Within rVV10, Hf2 Se4 Te2 Zr1 in No. 156 is found to have a single-crystal elastic constant C33 of 42.66 GPa, a single-crystal elastic constant C44 of 11.14 GPa and a Poisson's ratio (Voigt–Reuss–Hill average) of 0.241.
TaNi2Si3 in P-4m2 was studied in hybrid DFT (HSE06), where its single-crystal elastic constant C33 equals 285.5 GPa, its single-crystal elastic constant C44 equals 43.34 GPa, its Poisson's ratio (Voigt–Reuss–Hill average) equals 0.340, its longitudinal sound velocity vl (polycrystalline) equals 5.875 km/s, its S-wave velocity of the polycrystalline material equals 2.891 km/s and its Debye characteristic temperature from elastic data equals 400.5 K.
Within DFT (PBEsol), C1 Si2 Sr1 Ta2 in No. 123 is found to have a single-crystal elastic constant C33 of 217.8 GPa, a single-crystal elastic constant C44 of 80.45 GPa, a free-carrier plasma energy averaged over all directions of 2.727 eV, a Drude ħω_p (ab-plane component) of 3.018 eV, an unscreened plasma frequency along c of 2.025 eV and an orientation-averaged ρλ product of 27.59 10⁻¹⁶ Ω m².
C1 Fe1 Se2 Ta1 in No. 156 was studied in rVV10, where its single-crystal elastic constant C33 equals 63.22 GPa, its single-crystal elastic constant C44 equals 13.88 GPa and its Poisson's ratio (Voigt–Reuss–Hill average) equals 0.273.
Within DFT (PBEsol), Ag2 Cl6 Rb1 Y1 in No. 148 is found to have a single-crystal elastic constant C33 of 20.13 GPa, a single-crystal elastic constant C44 of 4.27 GPa, a Poisson's ratio (Voigt–Reuss–Hill average) of 0.342, a longitudinal sound velocity vl (polycrystalline) of 2.564 km/s, a S-wave velocity of the polycrystalline material of 1.255 km/s and a Debye characteristic temperature from elastic data of 134.6 K.
Y3Mg2In in P4/mmm was studied in DFT (PBEsol), where its single-crystal elastic constant C33 equals 64.85 GPa, its single-crystal elastic constant C44 equals 51.63 GPa, its free-carrier plasma energy averaged over all directions equals 3.175 eV, its Drude ħω_p (ab-plane component) equals 3.369 eV, its unscreened plasma frequency along c equals 2.746 eV and its orientation-averaged ρλ product equals 16.32 10⁻¹⁶ Ω m².
Within hybrid DFT (HSE06), Al3 Ca2 Mg1 in No. 166 is found to have a single-crystal elastic constant C33 of 109.5 GPa, a single-crystal elastic constant C44 of 35.69 GPa, a Poisson's ratio (Voigt–Reuss–Hill average) of 0.202, a longitudinal sound velocity vl (polycrystalline) of 6.613 km/s, a S-wave velocity of the polycrystalline material of 4.042 km/s and a Debye characteristic temperature from elastic data of 467.9 K.
KGeAs in P3m1 was studied in DFT (PBEsol), where its single-crystal elastic constant C33 equals 48.65 GPa, its single-crystal elastic constant C44 equals 18.73 GPa, its Poisson's ratio (Voigt–Reuss–Hill average) equals 0.254, its longitudinal sound velocity vl (polycrystalline) equals 3.980 km/s, its S-wave velocity of the polycrystalline material equals 2.286 km/s and its Debye characteristic temperature from elastic data equals 253.0 K.
Al5 Mo1 in No. 182 was studied in DFT (r2SCAN), where its single-crystal elastic constant C33 equals 301.4 GPa, its single-crystal elastic constant C44 equals 115.5 GPa, its Poisson's ratio (Voigt–Reuss–Hill average) equals 0.186, its longitudinal sound velocity vl (polycrystalline) equals 8.077 km/s, its S-wave velocity of the polycrystalline material equals 5.018 km/s and its Debye characteristic temperature from elastic data equals 666.2 K.
Au2 Ge1 Hg1 Te4 in No. 121 was studied in DFT (PBEsol), where its single-crystal elastic constant C33 equals 60.09 GPa, its single-crystal elastic constant C44 equals 22.39 GPa, its Poisson's ratio (Voigt–Reuss–Hill average) equals 0.373, its longitudinal sound velocity vl (polycrystalline) equals 3.032 km/s, its S-wave velocity of the polycrystalline material equals 1.364 km/s and its Debye characteristic temperature from elastic data equals 145.8 K.
As1 Ge1 Os2 Y1 in No. 107 was studied in DFT (PBEsol), where its single-crystal elastic constant C33 equals 264.6 GPa, its single-crystal elastic constant C44 equals 69.33 GPa, its Poisson's ratio (Voigt–Reuss–Hill average) equals 0.300, its longitudinal sound velocity vl (polycrystalline) equals 4.814 km/s, its S-wave velocity of the polycrystalline material equals 2.573 km/s and its Debye characteristic temperature from elastic data equals 330.1 K.
Within DFT (r2SCAN), rhombohedral perovskite BiAlO3 is found to have a single-crystal elastic constant C33 of 247.7 GPa, a single-crystal elastic constant C44 of 61.81 GPa, a Poisson's ratio (Voigt–Reuss–Hill average) of 0.266, a longitudinal sound velocity vl (polycrystalline) of 5.346 km/s, a S-wave velocity of the polycrystalline material of 3.021 km/s and a Debye characteristic temperature from elastic data of 448.6 K.
Within DFT (PBEsol), Cu3 Mg2 Nb1 in No. 123 is found to have a single-crystal elastic constant C33 of 131.4 GPa, a single-crystal elastic constant C44 of 83.89 GPa, a free-carrier plasma energy averaged over all directions of 5.766 eV, a Drude ħω_p (ab-plane component) of 6.631 eV, an unscreened plasma frequency along c of 3.431 eV and an orientation-averaged ρλ product of 10.58 10⁻¹⁶ Ω m².
Within DFT (PBEsol), N3 Y2 Zr1 in No. 164 is found to have a single-crystal elastic constant C33 of 391.6 GPa, a single-crystal elastic constant C44 of 156.6 GPa, a free-carrier plasma energy averaged over all directions of 4.834 eV, a Drude ħω_p (ab-plane component) of 5.236 eV, an unscreened plasma frequency along c of 3.908 eV and an orientation-averaged ρλ product of 17.11 10⁻¹⁶ Ω m².
Within DFT (PBEsol), Ca4Zn in I4/mmm is found to have a single-crystal elastic constant C33 of 34.10 GPa, a single-crystal elastic constant C44 of 15.55 GPa, a Poisson's ratio (Voigt–Reuss–Hill average) of 0.242, a longitudinal sound velocity vl (polycrystalline) of 4.293 km/s, a S-wave velocity of the polycrystalline material of 2.504 km/s and a Debye characteristic temperature from elastic data of 256.6 K.
Within hybrid DFT (HSE06), Ba1 Ga4 Pt3 in No. 123 is found to have a single-crystal elastic constant C33 of 114.1 GPa, a single-crystal elastic constant C44 of 30.66 GPa, a Poisson's ratio (Voigt–Reuss–Hill average) of 0.375, a longitudinal sound velocity vl (polycrystalline) of 3.328 km/s, a S-wave velocity of the polycrystalline material of 1.486 km/s and a Debye characteristic temperature from elastic data of 184.1 K.
C1 In2 O1 in No. 166 was studied in DFT (PBEsol), where its single-crystal elastic constant C33 equals 243.4 GPa, its single-crystal elastic constant C44 equals 30.45 GPa, its Poisson's ratio (Voigt–Reuss–Hill average) equals 0.352, its longitudinal sound velocity vl (polycrystalline) equals 5.080 km/s, its S-wave velocity of the polycrystalline material equals 2.426 km/s and its Debye characteristic temperature from elastic data equals 331.8 K.
Within DFT (PBEsol), As1 O5 Ta1 in No. 129 is found to have a single-crystal elastic constant C33 of 204.9 GPa, a single-crystal elastic constant C44 of 52.38 GPa, a Poisson's ratio (Voigt–Reuss–Hill average) of 0.296, a longitudinal sound velocity vl (polycrystalline) of 6.002 km/s, a S-wave velocity of the polycrystalline material of 3.232 km/s and a Debye characteristic temperature from elastic data of 459.6 K.
O3 Sn1 Sr1 in No. 148 was studied in DFT (PBEsol), where its single-crystal elastic constant C33 equals 155.0 GPa, its single-crystal elastic constant C44 equals 46.80 GPa, its Poisson's ratio (Voigt–Reuss–Hill average) equals 0.325, its longitudinal sound velocity vl (polycrystalline) equals 5.614 km/s, its S-wave velocity of the polycrystalline material equals 2.861 km/s and its Debye characteristic temperature from elastic data equals 389.6 K.
Within DFT (LDA), Al2 Ca2 S2 Se3 in No. 164 is found to have a single-crystal elastic constant C33 of 52.27 GPa, a single-crystal elastic constant C44 of 14.02 GPa and a Poisson's ratio (Voigt–Reuss–Hill average) of 0.280.
Within DFT (PBEsol), Ba1 Bi1 O6 Pt1 in No. 149 is found to have a single-crystal elastic constant C33 of 92.62 GPa, a single-crystal elastic constant C44 of 32.86 GPa, a Poisson's ratio (Voigt–Reuss–Hill average) of 0.339, a longitudinal sound velocity vl (polycrystalline) of 4.183 km/s, a S-wave velocity of the polycrystalline material of 2.064 km/s and a Debye characteristic temperature from elastic data of 272.4 K.
CsCl3 in R-3m was studied in HISS, where its single-crystal elastic constant C33 equals 34.59 GPa, its single-crystal elastic constant C44 equals 3.02 GPa, its Poisson's ratio (Voigt–Reuss–Hill average) equals 0.292, its longitudinal sound velocity vl (polycrystalline) equals 2.357 km/s, its S-wave velocity of the polycrystalline material equals 1.278 km/s and its Debye characteristic temperature from elastic data equals 132.6 K.
Within rVV10, Cd2 Cl1 F1 H4 Rb2 in No. 139 is found to have a single-crystal elastic constant C33 of 61.07 GPa, a single-crystal elastic constant C44 of 14.13 GPa, a Poisson's ratio (Voigt–Reuss–Hill average) of 0.286, a longitudinal sound velocity vl (polycrystalline) of 3.924 km/s, a S-wave velocity of the polycrystalline material of 2.150 km/s and a Debye characteristic temperature from elastic data of 271.5 K.
Within rev-vdW-DF2, As1 Na1 Sn1 in No. 186 is found to have a single-crystal elastic constant C33 of 34.51 GPa, a single-crystal elastic constant C44 of 13.49 GPa and a Poisson's ratio (Voigt–Reuss–Hill average) of 0.248.
Within DFT (PBEsol), W2Nb2Si7Ge in I4mm is found to have a single-crystal elastic constant C33 of 465.0 GPa, a single-crystal elastic constant C44 of 202.7 GPa, a Poisson's ratio (Voigt–Reuss–Hill average) of 0.173, a longitudinal sound velocity vl (polycrystalline) of 7.275 km/s, a S-wave velocity of the polycrystalline material of 4.573 km/s and a Debye characteristic temperature from elastic data of 621.1 K.
Within hybrid DFT (HSE06), Al2 Pt1 Zr6 in No. 189 is found to have a single-crystal elastic constant C33 of 191.4 GPa, a single-crystal elastic constant C44 of 62.83 GPa, a Poisson's ratio (Voigt–Reuss–Hill average) of 0.283, a longitudinal sound velocity vl (polycrystalline) of 5.285 km/s, a S-wave velocity of the polycrystalline material of 2.909 km/s and a Debye characteristic temperature from elastic data of 350.5 K.
La1 Sb2 Zn2 Zr1 in No. 164 was studied in DFT (PBEsol), where its single-crystal elastic constant C33 equals 66.37 GPa, its single-crystal elastic constant C44 equals 51.37 GPa, its free-carrier plasma energy averaged over all directions equals 3.732 eV, its Drude ħω_p (ab-plane component) equals 3.802 eV, its unscreened plasma frequency along c equals 3.587 eV and its orientation-averaged ρλ product equals 16.39 10⁻¹⁶ Ω m².
Within HSEsol, Pt5Sn in P-62m is found to have a single-crystal elastic constant C33 of 352.6 GPa, a single-crystal elastic constant C44 of 29.79 GPa, a Poisson's ratio (Voigt–Reuss–Hill average) of 0.411, a longitudinal sound velocity vl (polycrystalline) of 4.081 km/s, a S-wave velocity of the polycrystalline material of 1.584 km/s and a Debye characteristic temperature from elastic data of 214.4 K.
Al1 Ga1 In2 O6 in No. 187 was studied in DFT (PBEsol), where its single-crystal elastic constant C33 equals 298.1 GPa, its single-crystal elastic constant C44 equals 101.9 GPa, its Poisson's ratio (Voigt–Reuss–Hill average) equals 0.310, its longitudinal sound velocity vl (polycrystalline) equals 6.972 km/s, its S-wave velocity of the polycrystalline material equals 3.657 km/s and its Debye characteristic temperature from elastic data equals 543.3 K.
In1 Pd9 Sb2 in No. 164 was studied in DFT (PBEsol), where its single-crystal elastic constant C33 equals 276.9 GPa, its single-crystal elastic constant C44 equals 57.91 GPa, its Poisson's ratio (Voigt–Reuss–Hill average) equals 0.341, its longitudinal sound velocity vl (polycrystalline) equals 4.737 km/s, its S-wave velocity of the polycrystalline material equals 2.327 km/s and its Debye characteristic temperature from elastic data equals 310.4 K.
Se6 Sn2 Ti1 in No. 148 was studied in r2SCAN+D3(BJ) (remark: doubtful: it relaxed to a cell whose proportions differ from the given one's by over 8%), where its single-crystal elastic constant C33 equals 26.05 GPa, its single-crystal elastic constant C44 equals 8.98 GPa and its Poisson's ratio (Voigt–Reuss–Hill average) equals 0.268.
Within DFT (PBEsol), Ti3Pt4 in I4/mmm is found to have a single-crystal elastic constant C33 of 320.2 GPa, a single-crystal elastic constant C44 of 87.95 GPa and a Poisson's ratio (Voigt–Reuss–Hill average) of 0.356.